Simulation summary

crystal; system; method; remark; result
homogeneous gas-phase protolytic reaction between GeH4 and CH3SH producing GeH3SCH3 and H2; -; PBE0-D3(BJ)//ωB97X-D3(BJ); -; heat of reaction ΔH at 298 K -28.7 kJ mol⁻¹
the gas-phase protolysis Co(acac)2 + (CH3)2NNH2 → Co(CH3N(CH3)NH)(acac) + Hacac; Hacac: acetylacetone (enol), acac: acetylacetonate; r2SCAN-D4//ωB97X-D3(BJ); "the same calculation in ωB97M-V missed its lab check on transition metals' reaction enthalpies; a ground state's spin is unsure"; heat of reaction ΔH at 298 K 121.2 kJ mol⁻¹
homogeneous gas-phase protolytic reaction between TaH(CH3)2Cl2 and H2 producing TaH2(CH3)Cl2 and CH4; -; PBE0-D3(BJ)//ωB97X-D3(BJ); the same calculation in ωB97M-V missed its lab check on transition metals' reaction enthalpies; heat of reaction ΔH at 298 K -8.7 kJ mol⁻¹
gas-phase abstraction Si(CH3)3(N(CH3)2) + Br → Si(CH3)3(N(CH2)(CH3)) + HBr; -; CCSD(T)//ωB97X-D3(BJ); -; heat of reaction ΔH at 298 K 14.5 kJ mol⁻¹
gas-phase protolysis Sc(acac)3 + HCl → Sc(acac)2Cl + Hacac; Hacac: acetylacetone (enol), acac: acetylacetonate; ωB97M-V//ωB97X-D3(BJ); this method missed its lab check on transition metals' reaction enthalpies; "heat of reaction ΔH at 298 K 31.1 kJ mol⁻¹; Gibbs free energy of reaction at 100 °C and 1 bar 14.8 kJ mol⁻¹; Gibbs free energy of reaction at 200 °C and 1 bar 10.2 kJ mol⁻¹; Gibbs free energy of reaction at 300 °C and 1 bar 5.9 kJ mol⁻¹; Gibbs free energy of reaction at 400 °C and 1 bar 1.6 kJ mol⁻¹"
metathesis reaction RuH3(O)F + SiH4 → RuH4(O) + SiH3F in the gas phase; -; PBE0-D3(BJ)//ωB97X-D3(BJ); "not checked against measurements; a species has a lower, rearranged form"; heat of reaction ΔH at 298 K -138.3 kJ mol⁻¹
oxidative addition of NH3 to Ir(hfac)(CO)2 in the gas phase, giving IrH(hfac)(NH2)(CO)2; hfac: hexafluoroacetylacetonate; PW6B95-D3(BJ)//ωB97X-D3(BJ); the same calculation in ωB97M-V missed its lab check on transition metals' reaction enthalpies; heat of reaction ΔH at 298 K 58.4 kJ mol⁻¹
homogeneous gas-phase protolytic reaction between Sn(OH)Cl and H2O producing Sn(OH)2 and HCl; -; PBE0-D3(BJ)//ωB97X-D3(BJ); -; heat of reaction ΔH at 298 K 69.8 kJ mol⁻¹
metathesis reaction SiHCl3 + SiF4 → SiHCl2F + SiClF3 in the gas phase; -; r2SCAN-D4//ωB97X-D3(BJ); not checked against measurements; heat of reaction ΔH at 298 K 4.0 kJ mol⁻¹
the gas-phase ligand exchange Rh(CH3)2Cl + Al(CH3)3 → Rh(CH3)3 + Al(CH3)2Cl; -; PW6B95-D3(BJ)//ωB97X-D3(BJ); not checked against measurements; heat of reaction ΔH at 298 K -89.8 kJ mol⁻¹
abstraction reaction MoO2F2 + SiCl3 → MoO2F + SiCl3F in the gas phase; -; PBE0-D3(BJ)//ωB97X-D3(BJ); the same calculation in ωB97M-V missed its lab check on transition metals' reaction enthalpies; heat of reaction ΔH at 298 K -79.9 kJ mol⁻¹
homogeneous gas-phase protolytic reaction between MoOClI3 and HI producing MoOI4 and HCl; -; r2SCAN-D4//ωB97X-D3(BJ); the same calculation in ωB97M-V missed its lab check on transition metals' reaction enthalpies; heat of reaction ΔH at 298 K 4.4 kJ mol⁻¹